## Au2Co3Mn2NNi (Fmm2), biaxial ε∥ = -2.25%, (001) plane
r2SCAN+rVV10 results
magnetization M: 1.4 μ_B/atom